Simulation summary

clean Cu(111) surface, C atom (bonded to 3 H and O; one of 2 alike) of intact adsorbed SiMe2(OMe)2, at a coverage of 1.14/nm²
functional: RPBE ΔSCF on r2SCAN+rVV10 geometries
remark: not checked against measurements; the hole is probably overscreened in this small cell
core-level C 1s binding-energy shift (relative to C bonded to 3 H and O in gaseous SiMe2(OMe)2, after adding the adsorbate-free surface's work function): -0.77 eV

F/a-HfO2 at 6.7 F atoms nm⁻², C atom (bonded to 3 H and In, and to Hf of the surface) of intact adsorbed InMe3, at a coverage of 0.84/nm²
functional: HSE06 ΔSCF on r2SCAN+rVV10 geometries
remark: its lab check passed, but had no case like this; one small patch, and a learned potential made the glass; the surface is metastable, as it has a lower form
C 1s BE (vs. E_vac of the adsorbate-free surface, one-point calibration to experiment): 289.30 eV

bare tetragonal SrTiO3(001), SrO-ended, ordered monolayer of the phosphonic acid C6H7O3P (R-PO(OH)2 → RPO3H* + H*, R = phenyl, H* on a surface anion), areal density 2.2 nm⁻², 2-molecule supercell
functional: rev-vdW-DF2
remark: this kind of calculation missed its lab check; such tilts were far too large; protons moved, so the layer isn't quite the equation's product; includes a rearrangement of the surface
average cant angle of the tails, measured from the surface normal: 29.5 deg

zinc-blende InP (space group F-43m, No. 216), Bi incorporated on the In sublattice, net magnetization 0 μB (q = +2), 1 μB (q = +1)
functional: hybrid DFT (HSE06)
remark: such energies were too low in their lab check
Eem for electron capture at q = +2 (vertical, if radiative): 0.84 eV
vertical electron photoionization energy of the defect in charge state +1: 1.25 eV
Eem^vert (h⁺ capture, initial q = +1): 0.10 eV
vertical photoionization energy for hole emission from charge state +2: 0.51 eV

Zr2Al2O7 in the amorphous state, reaction Zr-O + H2 → Zr-H + H-O of one molecule with one Zr-O bond, transition state, typical 2.16 Å bond, attacked Zr [6 O], leaving O [1 Al, 2 Zr, 117° and 125° to the bond]
functional: r2SCAN+rVV10
remark: a learned potential made the glass; other bonds change too; the attacked bond doesn't fully break
imaginary frequency ν‡ with the rest of the glass network frozen: 223 1/cm
r(Zr_attacked–O_leaving): 2.34 angstrom
Zr–H distance (attacked atom to the molecule's attacking atom): 2.68 angstrom
H–H separation between the attacking and transferring atoms of the molecule: 1.00 angstrom
distance between the leaving-group oxygen and the transferring hydrogen: 1.15 angstrom

a-InGaZnO (In:Ga:Zn = 3:2:1), Ga atom (bonded to 4 O; 3.25 Å from the defect) at an O vacancy holding one H (charge -1; as H on metal; the missing O was bonded to 1 In, 1 Ga and 1 Zn; nearest metals Zn at 1.9 Å, Ga at 1.9 Å, In at 2.2 Å, Ga at 3.2 Å and In at 3.7 Å)
functional: DFT (r2SCAN)
remark: not checked against measurements; a learned potential made the glass; metals trap two of the electrons, and in HSE06 such forms are almost never as stable as charge +1; without the cell's charged background, about 0.2 eV higher per unit of positive charge; with the core hole its sign may differ
initial-state Ga 1s core-level binding energy shift relative to the Ga average in the defect-free film: 0.01 eV
initial-state chemical shift of the Ga 1s XPS binding energy from the same atom's defect-free value: -0.27 eV

aqueous conversion of [Sr(C4H4O6)(H2O)6] (dodecahedral, singlet, ligand bound by 2 carboxyl O, protonated at alcohol O ×2) to [Sr(C4H4O6)(H2O)7] (capped square antiprismatic, singlet, ligand bound by 2 carboxyl O, protonated at alcohol O ×2), balanced by liquid water; ligand, in any protonation state: L-tartrate
functional: r2SCAN-D4/SMD//B3LYP-D4 with no outer waters
remark: not checked against measurements
standard Gibbs energy change at 25 °C: 9.2 kJ mol⁻¹

HfSiO4 (space group I41/amd), Ni on Hf's site, charge -1, spin 3/2, about Cs symmetry, nucleus: O with 1 Si at 1.62 Å, 1 Ni at 2.13 Å and 1 Hf at 2.21 Å, 2.13 Å from the atom with the most spin
functional: hybrid DFT (HSE06)
p contribution to the site's PAW-sphere spin magnetisation: 0.047 electrons

α-cristobalite SiO2(101) at a hydroxyl coverage of 4.9 nm⁻² (one OH per silanol Si), reaction Ge-O-H* + ZnEt2 → Ge-O-ZnEt* + C2H6 (next cycle's ligand exchange; following O-H* + GeCl4 → O-GeCl3* + HCl and then O-GeCl3* + H2O → O-GeCl2(OH)* + HCl and then O-GeCl2(OH)* + H2O → O-GeCl(OH)2* + HCl and then O-GeCl(OH)2* + H2O → O-Ge(OH)3* + HCl; the grafted Ge is bonded to one O of the surface), cell area 1.63 nm²
functional: rev-vdW-DF2//r2SCAN+rVV10
remark: r2SCAN+rVV10 missed its lab check on barriers
Ea (from the adsorbed state): 0.86 eV
transition state energy ETS referenced to the non-interacting reactants: 0.24 eV
overall energy barrier including desorption (largest rise from any state to a subsequent one): 0.86 eV

fluorinated α-Al2O3(0001), with 15.3 F per nm², ligand transfer F* + TiCl4 → Cl* + TiFCl3, which hands Cl to a top Al atom (originally bonded to 3 O and 3 F; already with 2 Cl in place of as many F), 1.37 nm² cell
functional: ωB97M-V//r2SCAN+rVV10
remark: r2SCAN+rVV10 missed its lab check on barriers; a higher saddle may lie on the way; a lower path may exist; a surface atom is also pulled from its site; the product has a lower form; the saddle may be that of another motion
overall barrier including desorption (largest rise from any state to a later one): 2.64 eV

TiB2 (space group P6/mmm), AlB2-type structure, in tension along [2-1-10], other stresses relaxed
functional: DFT (r2SCAN)
remark: not checked against measurements; in r2SCAN an instability sets in before the peak
nominal tensile strain at the stress maximum: 25 %

C (space group Fd-3m, No. 227), mode I cleavage on (310), one atomic layer split between the two cleavage faces
functional: DFT (r2SCAN)
remark: this cut was chosen for its relaxed work, and a flat one may break fewer bonds
largest magnetic moment on any atom after rigid separation by 0.8 Å: 0.34 μ_B
largest magnetic moment on any atom after rigid separation by 1.4 Å: 0.34 μ_B
largest magnetic moment on any atom after rigid separation by 1.9 Å: 0.71 μ_B
largest magnetic moment on any atom after rigid separation by 2.6 Å: 0.72 μ_B
largest magnetic moment on any atom after rigid separation by 3.6 Å: 0.72 μ_B
largest local moment μ_max in the unrelaxed, widely separated halves: 0.69 μ_B

ordered Hf0.5Zr0.5O2 (space group Pc, No. 7), Fe incorporated on the Hf sublattice, net magnetization 6 μB (q = 0), 5 μB (q = -1)
functional: hybrid DFT (HSE06)
remark: the same atoms are lower as another defect; the spin is unsure; the host also self-traps holes; such energies were too low in their lab check
vertical photoionization energy for hole emission from charge state 0: 2.17 eV

Zr at the coincidence interface of Cu(001) with TiN(001), one solute atom per 0.83 nm², matched at 13:9 surface cells, rotated by 33.7°, TiN strained by 1.5% and 1.5%
functional: DFT (r2SCAN)
remark: not checked against measurements; an idealized interface, with no sites tried inside the TiN
segregation energy at the most stable site, relative to a substitutional site in bulk Cu (negative = favorable segregation): -1.46 eV

clean Rh(111) surface, F atom (bonded to 3 Rh of the surface; one of 2 alike) of reacted ClF3 (split into Cl (on Rh) and 3 × F (on Rh)), at a coverage of 1.01/nm²
functional: RPBE ΔSCF on r2SCAN+rVV10 geometries
remark: not checked against measurements; other products may be lower
ΔEB(F 1s) + Φ(adsorbate-free surface), relative to the average over 3 F bonded to Cl in gaseous ClF3: -5.36 eV

protonolysis reaction Co(CH2CHCH2)(CO)3 + (CH3)3CNH2 → Co((CH3)3CNH)(CO)3 + CH3CHCH2 in the gas phase
functional: ωB97M-V//ωB97X-D3(BJ)
remark: this method missed its lab check on activation energies
activation enthalpy at 298 K relative to the separated reactants on the triplet surface: 130.8 kJ mol⁻¹

decomposition of surface-bound MoF6 to surface-bound MoF5 and F on Mo(110) with 3.6 coadsorbed CH3 per nm², supercell area of 1.12 nm²
functional: RPBE//rev-vdW-DF2
remark: the saddle is mainly another motion than the bond's breaking; the clean surface's value is doubtful; further bonds break past the saddle
ΔETS relative to the clean surface (gas-phase reference for both): -0.02 eV

wurtzite GaN (space group P63mc), Cd on Ga's site next to Zn on Ga's site, charge -1, spin 1/2, about C1 symmetry, nucleus: Ga with 4 N at 1.92 to 1.96 Å, 3.54 Å from the atom with the most spin
functional: hybrid DFT (HSE06)
remark: the isotropic part lacks core polarization
⁶⁹Ga isotropic hyperfine coupling: -20.9 MHz
axial hyperfine coupling constant b of ⁶⁹Ga (with A∥ = a + 2b): 0.42 MHz

wurtzite CdSe, space group P6₃mc (No. 186), doped with Cl at 2.78% of the Se sites (4.9×10^20 cm^-3), neutral dopant repeated periodically, cell clamped at the dopant-free r2SCAN+rVV10 lattice, SO coupling ignored
functional: TASK on r2SCAN geometries
remark: not checked against measurements
Fermi level relative to the conduction band minimum in the rigid-band model of the undoped host with the same number of electrons: 0.955 eV
density of states at the Fermi energy for a rigid-band model of the pristine host with equal electron density: 1.1e+21 per eV per cm³

the reaction Si3H8* + F* → SiH3SiH2SiH2* + HF* on Si-terminated Mo3Si(110) precovered with 14.8 F per nm², 1.35 nm² cell
functional: harmonic transition-state theory on r2SCAN+rVV10//rev-vdW-DF2
remark: the same calculation in rev-vdW-DF2 missed its lab check on clean surfaces' barriers; the surface itself rearranges; the layer rearranges into a lower form than its reference; it may split as it lands; the layer has a lower arrangement that the search missed; the barrier may be too high, as the path starts above the reactants' lowest state; the layer rearranges into a higher form than its reference, and a lower one may exist; may include a further rebuilding of the surface
log10 of the site-normalized forward rate constant in s⁻¹ at unit coverages, 200 °C: -13.4
log10 of the site-normalized forward rate constant in s⁻¹ at unit coverages, 300 °C: -9.3
log10 of the site-normalized forward rate constant in s⁻¹ at unit coverages, 400 °C: -6.4

the aqueous conversion of [VCl5(H2O)]⁻ (octahedral, doublet) to [VCl5]⁻ (trigonal bipyramidal, doublet), balanced by liquid water
functional: PBE0-D3(BJ)/SMD//B3LYP-D4 with no outer waters
remark: not checked against measurements
standard Gibbs energy change at 25 °C: 2.1 kJ mol⁻¹

Nb (space group Im-3m, No. 229), unsupported (110) film with a thickness of 1.17 nm, made, 5 layers of atoms, upper face decorated with ordered fluorine adatoms (6.4 nm⁻²), J ∥ [1-1-1], T = 300 K, decomposed by projected weight in spheres around the atoms
functional: DFT (r2SCAN)
ballistic conductance projected onto the F adsorbate, normalized to the total: 0.5 %
G_layer/G_total (ballistic, layer 1 from the top): 18.3 %
G_layer/G_total (ballistic, layer 2 from the top): 16.9 %
G_layer/G_total (ballistic, layer 3 from the top): 22.1 %
G_layer/G_total (ballistic, layer 4 from the top): 18.8 %
G_layer/G_total (ballistic, layer 5 from the top): 23.4 %

Ti at the coincidence interface of Rh(111) with bcc Ta(110), substituting on the most compressed Rh site, one solute atom per 0.75 nm², matched at 6:5 surface cells, rotated by 19.5°, Ta strained by -0.4% and -2.4%
functional: DFT (r2SCAN)
remark: not checked against measurements; an idealized interface, with no sites tried inside the Ta
dopant or impurity segregation energy, bulk Rh substitutional site as zero (negative if trapped): 0.14 eV

[Ru(C3H2O4)3]³⁻ trianion in the aqueous phase, octahedral, doublet, ligand bound by 6 carboxyl O; ligand, in any protonation state: malonate
functional: B3LYP-D4/C-PCM with no outer waters
shortest Ru–O(carboxyl) bond length: 2.030 angstrom
maximum Ru–O(carboxyl) bond distance: 2.060 angstrom